non-crystalline In<sub>2</sub>O<sub>3</sub>, O atom (bonded to 4 In; 2.82 Å from the defect) at interstitial H (charge -1; as H on metal; nearest metals In at 1.8 Å, In at 1.9 Å, In at 3.2 Å, In at 3.3 Å and In at 3.4 Å) by HSE06 on r2SCAN geometries (remark: such values missed their lab check; a learned potential made the glass; usually not the lowest form at this charge; includes a lasting rearrangement of the glass) → ¹⁷O C_Q 3.93 MHz
Au in Fm-3m, intrinsic stacking fault on (111), under 3% tensile strain along the plane's normal, counting the work against that constant stress by DFT (r2SCAN) (remark: rough) → excess volume per unit fault area, ΔV/A 0.03 Å
SiPh(OMe)3 adsorbed on TiN(111), with a full layer of O in the places of the next N, coverage 0.68 per nm², intact by rev-vdW-DF2 (remark: an idealized termination; a bond of the surface opens) → length of the shortest adsorbate-to-surface O-Ti bond 2.18 Å
Ta<sub>2</sub>Si in I4/mcm, native Ta interstitial by RPBE + transition-state theory with r2SCAN vibrations (remark: the same calculation in r2SCAN missed its lab check on diffusion in compounds; its lowest form is Ta on Si's site plus Si interstitial) → log10 of the defect diffusion coefficient along the c axis in cm²/s at 300 °C -16.1
3R-MoS<sub>2</sub>, Ta at an interstitial site by hybrid DFT (HSE06) (remark: a lower state may be missing; a less sure level; this method missed its lab check on levels) → zero-phonon transition energy for electron capture by the q = +3 defect 0.89 eV, d<sub>FC</sub> (electron capture, initial charge state +3) 0.10 eV, mean phonon energy E<sub>ph</sub> for capture of an electron by the +3 charge state 25 meV, lower bound to the Huang-Rhys S factor for electron capture at a centre in charge state +3 3.8, classical electron capture barrier ΔE<sub>b</sub> (initial charge +3) 1.66 eV, photoluminescence peak energy for radiative recombination of a conduction-band electron with the defect in charge state +3 0.80 eV
sinoite (Si<sub>2</sub>ON<sub>2</sub>), C atom occupying a N lattice site by G0W0 from r2SCAN + r2SCAN relaxation energies (remark: the carriers may be the host's own; a charge may not be stable; the host's gap may be too narrow; a doubtful quasiparticle; not converged with the cell's size; not checked against measurements) → E(+/0) - E<sub>VBM</sub> 0.65 eV
elementary step AlBrI<sub>2</sub>* + * → AlBrI* + I* on Al<sub>3</sub>Ta(110) with Al termination by rev-vdW-DF2 (remark: this method missed its lab check) → activation barrier relative to the adsorbed reactant 0.35 eV, apparent activation barrier, referenced to the gas-phase reactant -2.25 eV
gaseous HfF⁻, triplet, anion of: hafnium monofluoride by B2GP-PLYP-D3(BJ)//ωB97X-D3(BJ) (remark: the singlet is spin-contaminated, so the true gap is probably about twice this; more diffuse functions might bind the anion more; the ion is at best metastable) → E<sub>el</sub>(S = 0) − E<sub>el</sub>(S = 1) 0.17 eV
O<sub>2</sub>* -> 2 O* on Si-terminated NbSi<sub>2</sub>(10-12) by r2SCAN+rVV10//rev-vdW-DF2 (remark: the same calculation in rev-vdW-DF2 missed its lab check; it probably has a faster way to split; no saddle, as the path falls straight to the products) → energy of the highest point on the proposed path relative to the adsorbed reactant 0.06 eV, E<sub>max</sub>(proposed path) − E(gas-phase reactant) -2.57 eV
amorphous InGaZnO<sub>4</sub> with a low mass density of 5.24 g cm⁻³, O atom (neighbours Ga at 1.92 Å (which has 3 O), Zn at 1.93 Å (3 O), Zn at 1.94 Å (4 O), Zn at 2.08 Å (4 O); 2.83 Å from the defect) at an O vacancy (charge 0; the missing O was bonded to 2 Ga and 1 Zn; nearest metals Ga at 1.5 Å, Ga at 1.6 Å, Zn at 1.9 Å, Zn at 3.1 Å and Ga at 3.7 Å) by LAK on r2SCAN geometries (remark: such values missed their lab check; a learned potential made the glass) → ¹⁷O C_Q 2.52 MHz, EFG tensor asymmetry 0.83
MoSi<sub>2</sub> (C11b) (211) twin boundary with Si on Mo sites, substituting on the most compressed Mo site, one antisite atom per 0.85 nm² by DFT (r2SCAN) (remark: not checked against measurements) → segregation energy relative to a substitutional site in bulk MoSi<sub>2</sub> (negative = favorable segregation) -1.24 eV
H-passivated Si(001)-(2×1), reaction SiH4(g) + H* → SiH3* + H2(g) (exchange with a surface group; the two bonds swap partners) at a surface Ge atom next to Ge, in-plane supercell area 2.36 nm² by transition-state theory on HSE06-D3(BJ)//r2SCAN+rVV10 (remark: not checked against measurements) → log10 of the reaction rate per free site in s⁻¹ from the gas at 1 Torr and 400 °C -11.9, log10 of the reaction rate per free site in s⁻¹ from the gas at 1 Torr and 600 °C -8.3, log10 of the reaction rate per free site in s⁻¹ from the gas at 1 Torr and 800 °C -6.0, log10 of the reaction rate per free site in s⁻¹ from the gas at 1 Torr and 1000 °C -4.4, base-10 logarithm of the rate constant (s⁻¹) at 400 °C, with the adsorbed state as the initial state -5.0, base-10 logarithm of the rate constant (s⁻¹) at 600 °C, with the adsorbed state as the initial state -1.1
otherwise H-covered InP(001)-2×2, reaction CH3* → CH3(g) (desorption of a radical) at a surface P atom, one H on each dimer, a neighbouring P bears H, 1.39 nm² cell by r2SCAN+rVV10 → length of the P-C bond before it breaks 1.84 Å
gas-phase dissociative electron attachment e⁻ + ZrCl(OMe) → ZrCl + OCH3⁻ by CCSD(T)//ωB97X-D3(BJ) (remark: not checked against measurements; a ground state's spin is unsure) → thermodynamic energy threshold E<sub>thr</sub> at 0 K 3.91 eV
Ag_5 cluster adsorbed on Ti(0001), putative global minimum, unreacted with the surface by r2SCAN+rVV10 (remark: this method missed its lab check; the slab's magnetism may be an artefact) → energy gain per atom on clustering of isolated adatoms (positive if clustering is favorable) 0.23 eV, E<sub>f</sub>/atom, referenced to the bulk metal -0.07 eV, average binding energy per atom of the supported cluster, free-atom reference (positive = bound) 3.24 eV, binding energy relative to separate adsorbed clusters of 3 and 2 atoms (positive if bound) 0.37 eV
pristine β-Si<sub>3</sub>N<sub>4</sub>(0001), surface Si atom (bonded to H and 3 N; 0.2 Å below the adsorbate-free surface's top heavy atom; one of 2 alike) beside reacted SiH4 (split into SiH3 (on N and Si) and H (on Si)), surface concentration Γ = 0.67 nm⁻² by r2SCAN+rVV10 (remark: the surface is metastable, as it has a lower form; other products may be lower) → internuclear distance of the silicon-hydrogen bond 1.46 Å, shortest Si–N bond 1.73 Å, length of the longest silicon–nitrogen bond 1.79 Å
wurtzite AlN with Be on 16.7% of the cation sites and Ge on 16.7% of the cation sites, stress-free, one quasi-random Al32Be8Ge8N48 cell by DFT-LDA → basal-plane static dielectric constant at fixed strain 8.97, clamped static relative permittivity along the c axis 10.32
B–H bond cleavage in adsorbed BH on Cu(111), leaving B* and H* by rev-vdW-DF2 → boron-hydrogen distance in the activated complex (bond being broken) 1.91 Å, magnitude of the imaginary frequency at the transition state in the rigid-slab approximation 594 cm^-1, q<sub>ads</sub>(TS), net Bader charge -0.24 e, ZPVE correction to the forward barrier height -0.09 eV
amorphous HfO2 on amorphous In3GaZn2O8, O atom (bonded to 1 H at 0.97 Å, 2 Hf at 2.17 to 2.27 Å and 1 Zn at 2.22 Å; bonded to the added H; 1.2 Å into the amorphous HfO2 from the interface) at an O vacancy with added H (charge +1; 0.4 Å into the amorphous HfO2 from the interface) in a stack by r2SCAN ΔSCF on HSE06 geometries (remark: atoms' shifts narrowly missed their lab check; one small model of the interface; atoms move off their sites; the passivant doesn't stay bonded at the defect) → XPS binding-energy shift of O 1s from the same atom's defect-free value 2.19 eV
Si(NH<sub>2</sub>)(OH)<sub>2</sub>-OSiH<sub>3</sub> + OH⁻ reaction in water (Si–O cleavage, silicon oxynitride cluster model), 3 additional explicit water molecules, 1 M etchant, associative mechanism by r2SCAN-D4/SMD//B3LYP-D4 (remark: this method missed its lab check; the change with temperature is unreliable) → log10(k<sub>Eyring</sub>/s⁻¹) per bond at 80 °C with 1 mol/L etchant 5.9
amorphous SiO<sub>2</sub> surface at a coverage of 4.1 OH per nm², surface O atom (bonded to Si, and to Hf of the adsorbate; 0.5 Å below the adsorbate-free surface's top heavy atom) beside the adsorbed product of the step (O)2HfCl2* + H2O → (O)2HfCl(OH)* + HCl (earlier: HfCl4 binds at O-H and loses Cl as HCl, then the grafted group loses Cl as HCl to another O-H), surface concentration Γ = 0.69 nm⁻² by r2SCAN ΔSCF on r2SCAN+rVV10 geometries (remark: its lab check passed, but had no case like this; one small patch, and a learned potential made the glass; the surface is metastable, as it has a lower form; the product may have lower forms) → oxygen 1s ionisation energy referred to the adsorbate-free surface's vacuum level after calibration against a single measured line 537.04 eV, oxygen 1s core-electron binding energy shift (ΔCEBE) from the same level in the substrate -1.17 eV, O 1s core-level shift excluding final-state screening, relative to the same line of the substrate -0.84 eV, final-state relaxation term in BE(O 1s) − BE(substrate O 1s) -0.33 eV
MgCl<sub>2</sub>(10-14), reaction Mg(PEt3)* + PEt3(g) → Mg(PEt3)2* at a top Mg atom (originally bonded to 5 Cl), 1.56 nm² slab cell by r2SCAN+rVV10 (remark: not checked against measurements; a state may be metastable) → energy of reaction for ligand uptake -0.06 eV
Ce(HO<sub>2</sub>)<sub>3</sub>(H<sub>2</sub>O)<sub>4</sub>⁺ (aq), roughly bicapped square antiprismatic, singlet, ligand bound by 3 O and 3 OH, protonated at coordinated O ×3; ligand, in any protonation state: peroxide by B3LYP-D4/C-PCM with no outer waters → highest ν<sub>harm</sub> 3834 cm^-1
gaseous Co(CO)2(NO)(PH3), name: dicarbonyl(nitrosyl)(phosphine)cobalt by PBE0-D3(BJ)//ωB97X-D3(BJ) (remark: not checked against measurements) → vertical ionisation energy (VIE) 7.82 eV, adiabatic ionisation energy 7.34 eV, EA_adiab 0.86 eV, vertical detachment energy (VDE) of the anion 1.47 eV
the first transition state in the aqueous cleavage of the Si-Si bond of Si(SiH3)F2-SiH3 (a cluster model of silicon) by HF with H3O⁺, 3 further explicit waters, etchant at 1 mol/L, its parts already together, associative path; at this point: Si-F forms and H transfer by ωB97M-V/SMD//B3LYP-D4 → WBI of the Si–Si bond to the leaving group 0.94, intrinsic atomic orbital (IAO) charge on the Si center 1.15 e, intrinsic atomic orbital (IAO) charge of the departing silicon 0.36 e, Wiberg index of the developing Si···F bond 0.17
hexagonal PtPb by RPBE (remark: not checked against measurements) → Fermi surface area (both spin channels included) 28.3 Å⁻², ⟨v<sub>F</sub>⟩ 8.46 ×10⁵ m/s, DOS at E<sub>F</sub> 0.557 states/(eV atom)
m-ZrO<sub>2</sub>, Bi atom occupying a Zr lattice site, most stable geometry for each charge state by hybrid DFT (HSE06) (remark: not checked against measurements) → E(+/-) - E<sub>VBM</sub> 2.02 eV, dε(+1/-1)/dP, referenced to the VBM 26 meV/GPa, pressure coefficient of the energy separation from the (+1/-1) level up to the CBM -29 meV/GPa
the gas-phase abstraction VCl4 + H → VCl3 + HCl by transition-state theory with Eckart tunneling on PW6B95-D3(BJ)//ωB97X-D3(BJ) (remark: not checked against measurements) → log10 rate constant (cm3 molecule-1 s-1, 100 °C, high-P limit) -11.0, log10 rate constant (cm3 molecule-1 s-1, 200 °C, high-P limit) -10.8, log10 rate constant (cm3 molecule-1 s-1, 300 °C, high-P limit) -10.6, log10 rate constant (cm3 molecule-1 s-1, 400 °C, high-P limit) -10.5
Cu<sub>2</sub>O(100) with 5.6×10¹⁴ cm⁻² bridging OH (copper native oxide model), reaction O-H* + HfCpCl3 → O-HfCl3* + CpH (HfCpCl3 = trichloro(cyclopentadienyl)hafnium), in-plane cell area 1.43 nm² by rev-vdW-DF2//r2SCAN+rVV10 (remark: r2SCAN+rVV10 missed its lab check on barriers) → TS energy relative to separated reactants -0.06 eV
surface step SiH<sub>2</sub>(ads) → SiH(ads) + H(ads) on CsCl-structured RuSi(110) with mixed Ru/Si termination by RPBE//rev-vdW-DF2 (remark: not checked against measurements) → ΔE<sub>rxn</sub> (species adsorbed separately) 0.21 eV
tetragonal (P42/nmc) HfO<sub>2</sub> supercell with 6.25 Al atoms per 100 cation sites and 1.56 compensating vacancies per 100 O sites, with the dopants filling consecutive cation planes stacked along [001] of the polar phase, no applied stress or strain, modeled with a Hf<sub>30</sub>Al<sub>2</sub>O<sub>63</sub> cell by DFT (PBEsol) (remark: not checked against measurements; the tetragonal cell is distorted, and is tetragonal only on average) → orientationally averaged ε<sub>∞</sub> 5.01
two-atom system of uncharged Cl and Sc in free space, lowest state found, referenced to the free atoms by scalar-relativistic CCSD(T) (remark: not checked against measurements) → E<sub>int</sub> at R = 0.45 Å 1075.5 eV, E<sub>int</sub> at R = 0.5 Å 810.3 eV, E<sub>int</sub> at R = 0.6 Å 490.0 eV, E<sub>int</sub> at R = 0.7 Å 315.7 eV, E<sub>int</sub> at R = 0.8 Å 199.6 eV, E<sub>int</sub> at R = 0.9 Å 124.5 eV